First-principles data

HgPbMg2Te4 (P3m1, #156)
functional: DFT (r2SCAN)
me*: 0.17 mₑ

Zr3Pd4Bi4 (I-42m)
functional: HISS
me*: 0.26 mₑ

MgBa2TeO6 (Fm-3m, #225)
functional: DFT (r2SCAN)
me*: 0.37 mₑ

Cs2SiCl4Br2 (I4/mmm)
functional: DFT (LDA)
me*: 0.61 mₑ

Ga4InP5 (I-4m2, #119)
functional: DFT (r2SCAN)
me*: 0.27 mₑ

VHfSi2O7 (C2, #5)
functional: BEEF-vdW
remark: doubtful
me*: 1.01 mₑ

MgAs2 (I4122, #98)
functional: TASK
remark: doubtful
me*: 0.20 mₑ

CsLuSTe (R3m)
functional: WC
me*: 0.41 mₑ

rock-salt cesium fluoride, uniaxial ε_[001] = +1.6%, ε⊥ = 0
functional: DFT (LDA)
me*: 0.40 mₑ

Cs3RbBr8 (Cm)
functional: r²SCAN+SOC
remark: doubtful
me*: 1.17 mₑ

Cu2CdO4 (I41/amd)
functional: DFT (r2SCAN)
me*: 1.25 mₑ

Mg3HgS4 (Cmmm)
functional: SCAN
me*: 0.25 mₑ

HgZnS2 (Pmn21, #31)
functional: HISS
me*: 0.17 mₑ

ThSrF6 (Fm-3m, #225)
functional: r²SCAN+D3(BJ)
me*: 0.67 mₑ

Ba2HFCl2 (P-4m2)
functional: optB88-vdW
me*: 0.64 mₑ

Cu2SbPS8 (C2, #5)
functional: r²SCAN+D3(BJ)
me*: 0.97 mₑ